First-principles data

hcp iron, shear strain of +1.2% between the [11-20] and [1-100] directions
functional: DFT-HSE06
theoretical band-gap energy: 0.00 eV
measured: unstrained Fe (Im-3m): band gap = 0 eV (a metal, no gap)